D019 Mg<sub>3</sub>Sn, neutral V<sub>Sn</sub>, 24-atom simulation cell, Sn-rich chemical potentials by r2SCAN => ΔE<sub>f</sub> 1.58 eV
Si<sub>7</sub>Ge in P-43m, neutral V<sub>Ge</sub>, 32-atom simulation cell, Si-rich chemical potentials by vdW-DF-cx (remark: doubtful: it includes the strain energy of another functional's geometry) => ΔE<sub>f</sub> 3.81 eV
Bi2Sb2Te5Se in P1, neutral Bi vacancy (next to 2 Se and 4 Te), 30-atom cell, from the pure elements by r2SCAN => ΔE<sub>f</sub> 1.98 eV
CaBe2Ge2 in P4/nmm, neutral Be-on-Ge antisite (4-fold site), 30-atom cell, from the pure elements by PET-OMat-S (machine-learned potential) => ΔE<sub>f</sub> 0.45 eV
WMoSTe<sub>3</sub> in P3m1, neutral S<sub>W</sub>, 24-atom cell, chemical potentials of the pure elements by r2SCAN (remark: doubtful: it includes the strain energy of another functional's geometry) => ΔE<sub>f</sub> 4.57 eV
Zr<sub>4</sub>Al<sub>2</sub>CN in P-3m1, neutral C<sub>N</sub>, 32-atom cell, chemical potentials of the pure elements by PBE (remark: doubtful: it includes the strain energy of another functional's geometry) => ΔE<sub>f</sub> 1.49 eV
MgCd2PAs in P3m1, neutral Mg vacancy, 30-atom cell, from the pure elements by WC (remark: doubtful: it includes the strain energy of another functional's geometry) => ΔE<sub>f</sub> 2.25 eV
Mg<sub>6</sub>GaSb in Pmm2, neutral V<sub>Sb</sub>, 32-atom cell, chemical potentials of the pure elements by PBE (remark: doubtful: it includes the strain energy of another functional's geometry) => ΔE<sub>f</sub> 1.16 eV
MnFeCo<sub>3</sub>Ni<sub>3</sub> in R-3m, neutral Fe<sub>Co</sub>, 32-atom cell, chemical potentials of the pure elements by PBEsol => ΔE<sub>f</sub> 0.16 eV
InAl<sub>5</sub>N<sub>6</sub> in R3, neutral V<sub>N</sub> (site 4 of 4), 24-atom cell, chemical potentials of the pure elements by r2SCAN => ΔE<sub>f</sub> 6.63 eV
CaMn<sub>2</sub>Sb<sub>2</sub> in P-3m1, neutral Ca<sub>Sb</sub>, biaxial ε<sub>∥</sub> = -2.4%, (0001) plane in the ordered lattice's basis, cell size 30 atoms, μ<sub>i</sub> at pure-element values by MACE-MPA-0 (machine-learned potential) => ΔE<sub>f</sub> 3.04 eV
Ti<sub>6</sub>GaAl<sub>5</sub> in C2/m, neutral V<sub>Al</sub> (site 1 of 3), 36-atom cell, chemical potentials of the pure elements by r2SCAN (remark: doubtful: it includes the strain energy of another functional's geometry) => ΔE<sub>f</sub> 2.84 eV
β-trisilicon tetranitride in P6<sub>3</sub>/m, neutral Si<sub>i</sub>, 28-atom simulation cell, Si-rich chemical potentials by PBEsol (remark: doubtful: it includes the strain energy of another functional's geometry) => ΔE<sub>f</sub> 5.84 eV
strontium metasilicate (SrSiO<sub>3</sub>) in Pm-3m, neutral V<sub>O</sub>, 40-atom cell, chemical potentials of the pure elements by r2SCAN => ΔE<sub>f</sub> 6.35 eV
In<sub>2</sub>Bi in P6<sub>3</sub>/mmc, neutral V<sub>In</sub> (11-fold site), 36-atom simulation cell, In-rich chemical potentials by PBEsol => ΔE<sub>f</sub> 0.53 eV
Rh3IrO8 in C2/m, neutral O vacancy (site 3 of 3), 24-atom cell, from the pure elements by PBE => ΔE<sub>f</sub> 2.61 eV
MgZnO<sub>2</sub> in R-3m, neutral F<sub>i</sub>, 28-atom cell, chemical potentials of the pure elements by SevenNet-l3i5 (machine-learned potential) (remark: doubtful) => ΔE<sub>f</sub> 0.75 eV
L12 AlFe<sub>3</sub> in Pm-3m, neutral Fe<sub>Al</sub>, 32-atom simulation cell, Fe-rich chemical potentials by PBE (remark: doubtful: it includes the strain energy of another functional's geometry) => ΔE<sub>f</sub> 0.89 eV
Sn<sub>3</sub>Si<sub>5</sub> in P1, neutral Si<sub>Sn</sub> (next to 1 Si and 3 Sn), 32-atom simulation cell, Si-rich chemical potentials by r2SCAN (remark: doubtful: it includes the strain energy of another functional's geometry) => ΔE<sub>f</sub> 0.06 eV
GeSiO4 in P21, neutral O vacancy (site 3 of 4), 24-atom cell, from the pure elements by MACE-MPA-0 (machine-learned potential) => ΔE<sub>f</sub> 5.66 eV
δ-titanium(II) hydride, neutral V<sub>H</sub>, 48-atom simulation cell, Ti-rich chemical potentials by LDA (remark: doubtful: it includes the strain energy of another functional's geometry) => ΔE<sub>f</sub> 0.17 eV
SnGe15 in P3m1, neutral Ge vacancy (site 6 of 15), 48-atom cell, Sn-rich by SevenNet-l3i5 (machine-learned potential) => ΔE<sub>f</sub> 1.64 eV
Sc<sub>4</sub>Ir<sub>7</sub>Si<sub>6</sub> in Im-3m, neutral Sc<sub>Si</sub>, 34-atom cell, chemical potentials of the pure elements by PBE => ΔE<sub>f</sub> 1.23 eV
Mg<sub>4</sub>S<sub>2</sub>SeTe in P3m1, neutral Te<sub>Se</sub>, 32-atom cell, chemical potentials of the pure elements by r2SCAN (remark: doubtful: it includes the strain energy of another functional's geometry) => ΔE<sub>f</sub> 1.00 eV
Hf<sub>2</sub>TiVO<sub>8</sub> in Pm, neutral Vac<sub>O</sub> (site 6 of 8), 24-atom cell, chemical potentials of the pure elements by r2SCAN (remark: doubtful: it includes the strain energy of another functional's geometry) => ΔE<sub>f</sub> 6.41 eV
Al<sub>4</sub>PAs<sub>3</sub> in Pmm2, neutral As<sub>Al</sub> (next to 2 As and 2 P), 32-atom cell, chemical potentials of the pure elements by revPBE+D3(BJ) (remark: doubtful: it includes the strain energy of another functional's geometry) => ΔE<sub>f</sub> 2.33 eV
Si<sub>6</sub>Sn<sub>3</sub>GeC<sub>2</sub> in P3, neutral Si<sub>C</sub> (site 1 of 2), 36-atom cell, chemical potentials of the pure elements by PET-MAD-S 1.6 (machine-learned potential) => ΔE<sub>f</sub> 0.16 eV
ScAlN<sub>2</sub> in R-3m, neutral N<sub>i</sub>, 32-atom cell, chemical potentials of the pure elements by PBEsol (remark: doubtful: it includes the strain energy of another functional's geometry) => ΔE<sub>f</sub> 3.35 eV
corundum-type gallium sesquioxide, neutral V<sub>Ga</sub>, 40-atom simulation cell, Ga-rich chemical potentials by PBE+D3 (remark: doubtful: it includes the strain energy of another functional's geometry) => ΔE<sub>f</sub> 9.10 eV
VCoSi in F-43m, neutral Si-on-V antisite, 24-atom cell, from the pure elements by r2SCAN (remark: doubtful: it includes the strain energy of another functional's geometry) => ΔE<sub>f</sub> 1.19 eV
In<sub>2</sub>AsSb in R3m, neutral In<sub>As</sub> (site 1 of 2), 32-atom cell, chemical potentials of the pure elements by PET-OMat-S (machine-learned potential) => ΔE<sub>f</sub> 1.53 eV
Pb<sub>5</sub>SnS<sub>4</sub>Se<sub>2</sub> in P1, neutral V<sub>Pb</sub> (site 4 of 5), 36-atom cell, chemical potentials of the pure elements by MACE-MPA-0 (machine-learned potential) => ΔE<sub>f</sub> 1.21 eV